DFT results

Q: What does r2SCAN give for Li2Sr2IF5 (P4/nmm, #129)?
A: The mass density is 4.13 g/cc, the ΔE vs. competing phases is 51 meV per atom and the cohesion energy is 4.67 eV atom⁻¹.

Q: What does r²SCAN+D4 give for VO2F·H2O (Pc, #7)?
A: The net magnetization is 0.00 Bohr magnetons per atom.

Task: estimate the r²SCAN+rVV10 result for Pd7Bi8 (P-3m1, #164).
Answer: mass density 11.52 g/cc, ΔE vs. competing phases 15 meV per atom, cohesion energy 3.71 eV atom⁻¹ and total DOS at the Fermi energy 0.39 per eV per atom

Q: What does r²SCAN+rVV10 give for AlSbO4 (aluminum antimonate) (Pna21, #33)?
A: The G is 128 GPa and the E is 324 GPa.

Task: estimate the r2SCAN result for TlGa15As16 (I-43m, #217).
Answer: G 45 GPa and E 112 GPa

Q: What does r2SCAN give for alpha-tribasic sodium phosphate (P-421c, #114)?
A: The V/N is 12.2 Å^3/atom.

Task: estimate the r2SCAN result for TaCoB(013) (Pnma, #62).
Answer: vacuum work function 4.44 eV

Task: estimate the r2SCAN result for ErRh4B4 (Ccce).
Answer: bulk modulus 245 GPa

Task: estimate the r²SCAN+rVV10 result for CaH3IO6 (R3).
Answer: G 20 GPa and E 53 GPa

Q: What does HSE06 give for GeSe (germanium monoselenide) (Pmn21, #31)?
A: The calculated bandgap energy is 1.03 eV.
In the lab, GeSe (orthorhombic, Pnma) shows a band gap of 1.16 eV.

Task: estimate the r²SCAN+rVV10 result for Na2Ti3Te2(001) (I4/mmm, #139).
Answer: vacuum work function 3.14 eV

Task: estimate the r2SCAN result for fluorite-type magnesium hydride.
Answer: G 23 GPa and E 62 GPa

Q: What does HSE06 give for Al2Cr3N6 (P6322, #182)?
A: The calculated bandgap energy is 0.31 eV.

Task: estimate the r2SCAN result for CaTi2Nb4N10 (P21/m, #11).
Answer: net magnetization 0.00 Bohr magnetons per atom

Task: estimate the r2SCAN result for Ta2Re3Si (P63/mmc, #194).
Answer: G 85 GPa and E 234 GPa

Task: estimate the r2SCAN result for Zr2Be2Sb (R-3m, #166).
Answer: bulk modulus 110 GPa

Q: What does DD-r²SCANH with spin-orbit coupling give for InAlF4 (Pnma, #62)?
A: The DD-r2SCANH minimum direct gap minus fundamental gap is 0.53 eV.

Q: What does r²SCAN+rVV10 give for Cs2Ba(10-11) (P63/mmc, #194)?
A: The surface energy γ is 0.16 J m-2.

Task: estimate the r²SCAN+rVV10 result for a H interstitial defect (H_i) in B2AsP (I-42d, #122).
Answer: binding energy Eb of one inserted H atom -2.41 eV and volume change on inserting one H atom 8.0 Å³

Task: estimate the r2SCAN result for the (010) surface of Y2PaRu (Pnma) (remark: on (010), C next to Y, H to Pa and Y).
Answer: r2SCAN energy of CH4 fragments coadsorbed on neighboring sites -1.36 eV

Q: What does HSE06 give for Tl2Ta2O7 (Imma)?
A: The calculated direct band gap is 0.65 eV and the calculated band gap with SOC is 0.59 eV.

Task: estimate the HSE06 result for Sc2(CN2)3 (scandium carbodiimide) (R-3c, #167).
Answer: V/N 13.6 Å^3/atom

Task: estimate the r²SCAN+U result for Ba15AgCu8W8O48 (Pmm2).
Answer: formation energy per atom -2.39 eV atom⁻¹

Task: estimate the HSE06 result for CuTaW3Se2S6 (P63mc, #186).
Answer: calculated bandgap energy 0.98 eV